Crystal, Space group, Functional, E_form [eV atom⁻¹]
PtSrBaI, "P21/m, monoclinic", PBEsol, -1.19
RhCu2Mg3, P4/mmm, rVV10, -0.26